First-principles data

tin monotelluride in No. 194 was studied in LDA (remark: doubtful: it includes the strain energy of another functional's geometry), where its energy per atom referenced to the Cmcm structure equals 21.37 meV atom⁻¹.